First-principles data

Within r2SCAN+rVV10, Cd2ICl3 (No. 8) is found to have a me* of 0.35 m0.

Zn5SSe2Te2 (No. 160) was studied in DFT-r2SCAN, where its me* equals 0.14 m0.

Within DFT (LDA), LaLiOSe (No. 129) is found to have a me* of 0.47 m0.

Within DFT-HSE06, Cd3Te2Cl2 (No. 199) is found to have a me* of 0.20 m0.

Within DFT (LDA), Ba3O2Te (No. 164) is found to have a me* of 0.43 m0.

Within DFT-PBEsol, TeSeO6 (Pnn2) is found to have a me* of 0.40 m0.

Within TASK, Mg2Zn3S4Se (R3m) is found to have a me* of 0.26 m0.

Within DFT-PBEsol, Al5P2As2Sb (No. 160) (remark: doubtful: the gap is so narrow that the bands may be inverted) is found to have a me* of 0.32 m0.

SrCa2Cd3Se6 (No. 5) was studied in DFT-PBEsol, where its me* equals 0.14 m0.

Sr2CaSe3 (No. 164) was studied in HLE17, where its me* equals 0.48 m0.

Within r2SCAN+D4, Sr2CaB2O6 (C2/m) is found to have a me* of 0.60 m0.

Within MGGAC, Be2HgZnSe4 (No. 156) is found to have a me* of 0.24 m0.

Within mTASK, MgZnCd2Te4 (No. 8) is found to have a me* of 0.17 m0.

Within DFT (LDA), Pb4SSe3 (No. 160) is found to have a me* of 0.33 m0.

Cd2Zn2SSe3 (No. 156) was studied in r2SCAN+D3(BJ), where its me* equals 0.13 m0.

Within DFT-PBEsol, Tl2LiYI6 (No. 225) (remark: doubtful) is found to have a me* of 0.38 m0.

BaSr3CaO5 (Cm) was studied in DFT-HSE06 (remark: doubtful), where its me* equals 0.52 m0.

Ga3Al4P6As (No. 160) was studied in DFT-HSE06, where its me* equals 0.33 m0.

Within DFT-r2SCAN, CsRb4F5 (No. 12) is found to have a me* of 0.46 m0.

Within HISS, Cu2InAlTe2Se2 (No. 1) is found to have a me* of 0.15 m0.

Within DFT-PBEsol, Sc2InAlN4 (No. 10) is found to have a me* of 0.49 m0.

Within DFT-PBEsol, MgCdZn2Te4 (Cm) is found to have a me* of 0.09 m0.

Ba2Nb2O7 (No. 12) was studied in BEEF-vdW (remark: doubtful), where its me* equals 1.60 m0.

Within mBJ, Cs3TaSeTe3 (R3m) is found to have a me* of 1.36 m0.

Within BEEF-vdW, AgAl2AsSe2 (I-4m2) is found to have a me* of 0.13 m0.

Within TASK, B5N4Sb (No. 82) is found to have a me* of 0.34 m0.

HgMg2SSe2 (No. 156) was studied in DFT-r2SCAN, where its me* equals 0.14 m0.

RbCuSe (I4/mmm) was studied in DFT (LDA), where its me* equals 0.44 m0.

HgGaCl (No. 156) was studied in TM, where its me* equals 0.34 m0.

YScSe2O6F2 (No. 6) was studied in DFT-r2SCAN (remark: doubtful), where its me* equals 2.11 m0.

MgCuP (No. 186) was studied in DFT (LDA) (remark: doubtful), where its me* equals 0.32 m0.

Within PBEsol+SOC, MgSnTe2 (No. 156) (remark: doubtful) is found to have a me* of 0.30 m0.